Simulation summary

| crystal | symmetry | system | theory | remark | result |
|---|---|---|---|---|---|
| Nb₃Ta₄ | I4/mmm, No. 139 | - | DFT-PBEsol | - | mean atomic volume 17.6 Å^3/atom |
| Al₅Co₂Ta | I4/mmm, No. 139 | - | TM | - | mean atomic volume 13.4 Å^3/atom |
| TiCo2NiSi5 | P3m1 | - | DFT (LDA) | doubtful: it includes the strain energy of another functional's geometry | formation energy from the elements -0.62 eV per atom |
| Cu₃Ag₃Co₂ | Amm2, No. 38 | +3% shear strain between [010] and [001] | EAM (force field) | - | energy difference ΔE with respect to the unstrained lattice 2.445 meV/atom; shearing stress 1.862 GPa |